Computed values

[r2SCAN+rVV10] P3121 Te(10-10) on F-43m SiC(110): work per unit area to separate the interface into two free surfaces = 1.53 J/m2, minimum interfacial distance = 2.22 Å, potential step due to the interface dipole = -0.24 eV
[r2SCAN with HSE06 band edges] crystalline MoTaN₂/a-Al₂O₃ stack, interfacial oxygen 7 nm⁻² (remark: a learned potential made the glass; doubtful): hole injection barrier = 2.697 eV
[r2SCAN+rVV10] Fd-3m LiGa(110) on F-43m BP(110): minimum interfacial distance = 2.15 Å, potential step due to the interface dipole = -1.49 eV
[DFT (r2SCAN)] LaCu2 on AlGaN2(10-10): interfacial energy = 0.40 J/m2
[DFT (r2SCAN)] Pt substituting for Zr at the ZrB₂(0001)/GaN(0001) interface, 2.85×10¹⁴ per cm² (remark: carriers limit the shift; a lone dopant may differ; an idealized interface; this method failed its lab check on Si and Ge): change in the conduction-band Schottky barrier with dopant segregation (doped − undoped) = -0.47 eV
[r2SCAN+rVV10] LaRh (010) (Cmcm) covered by MoO₂ (010) (P2₁/c): work per unit area to separate the interface into two free surfaces = 1.84 J/m2, minimum interfacial distance = 2.13 Å, contact potential difference Φ(film) − Φ(substrate) = 1.99 eV
[r2SCAN+rVV10 with HSE06 band edges] Cu (111) contact to single-layer SnO (remark: this method failed a lab check: a barrier's change between two contacts, against spectra): electron injection barrier = 1.481 eV, hole injection barrier = 2.508 eV
[DFT (r2SCAN)] W₂B on top of AlGaN₂ (0001): interfacial energy = 2.54 J/m2
[DFT (r2SCAN)] Ta in the Ag matrix (T = 500 K): free energy of grain boundary segregation = -0.134 eV, most negative segregation energy = -0.176 eV, lattice volume expansion per solute atom = 0.152 Å³
[r2SCAN+rVV10] AuSn₄ (010) (Ccce) covered by PdCoO₂ (011̄2) (R3̄m): work per unit area to separate the interface into two free surfaces = 1.29 J/m2, minimum interfacial distance = 2.14 Å, contact potential difference Φ(film) − Φ(substrate) = 0.77 eV
[r2SCAN with HSE06 band edges] Sc₂Sb on top of GaAs (110) (remark: this method failed its lab check): electron injection barrier = 0.51 eV, hole injection barrier = 0.72 eV
[HSE06 + spin-orbit coupling] AlSb/Al₀.₆₈₇₅Ga₀.₃₁₂₅As₀.₂₅Sb₀.₇₅ heterojunction on a (110) GaSb substrate: conduction-band offset (second layer minus the first layer) = -0.144 eV, valence-band offset (first layer minus the second layer) = -0.018 eV, calculated band gap E_g of the first layer = 1.433 eV, calculated band gap E_g of the second layer = 1.271 eV